First-principles data

Calculations on Ba(BF4)F in Amm2 with DFT-r2SCAN yield a hole mass (along c) of 6.1 m_e, a hole mass (along b) of 8.0 m_e and a hole mass (along a) of 23 m_e. With DFT-r2SCAN, we obtain for Ni₄Pt₅ intermetallic in I4/mmm a magnetisation of 0.53 T and a spin polarisation at Fermi level of -72 %. With DFT-r2SCAN, we obtain for Ag₂RhV₂S₆ (silver rhodium vanadium sulfide) in P-1 a volume of 19.9 Å³ per atom. Calculations on ordered K₀.₅Li₀.₅NH₂SO₃ in P2₁ with DFT-r2SCAN yield a gap slope with pressure of 133 meV/GPa, a calculated gap slope with log volume of -3.26 eV, a calculated least direct gap slope with log volume of -3.33 eV and a hydrostatic bulk modulus of 24.5 GPa. With r2SCAN+rVV10, we obtain for Na₂CuPuCl₈ (sodium copper plutonium chloride) in P-1 a magnetisation of 0.11 T. With DFT-r2SCAN, we obtain for Cu₅GaP (copper gallium phosphide) in P4/mmm an absorption of a small sphere in water (400 to 700 nm) of 22 μm²/μm³ and an absorption of a small sphere in water (700 to 1350 nm) of 5.4 μm²/μm³. Calculations on LaAgZnIn intermetallic in F-43m with DFT-r2SCAN yield a plasma frequency of 5.63 eV, a rms Fermi velocity of 8.42 ×10⁵ m/s and a resistivity times mean free path of 13.2 ×10⁻¹⁶ Ω m². Calculations on Ag₂MnSe₃ (silver manganese selenide) in C2/c with DFT-r2SCAN yield a nearest neighbours (Mn–Se) of 2.50 Å and a nearest neighbours (Ag–Se) of 2.68 Å. Calculations on TlHCl4 in C2/c with r2SCAN+rVV10 yield a formation energy of -0.78 eV per atom. Calculations on NiIrZn in I4mm with DFT-r2SCAN yield a reflectance (450 nm) of 65 %, a reflectance (550 nm) of 67 %, a reflectance (633 nm) of 67 % and a reflectance (650 nm) of 66 %. Calculations on RhPd intermetallic in P3m1 with DFT-r2SCAN yield a mean Bader charge (Rh) of 0.04 e and a mean Bader charge (Pd) of -0.04 e. With r2SCAN+rVV10 shifted to the HSE06 gap, we obtain for CsNaSiS₃ in P-1 a refractive index at 589 nm (at 24° from a) of 1.92, a refractive index at 589 nm (at 43° from b) of 2.02 and a refractive index at 589 nm (at 51° from b) of 2.03.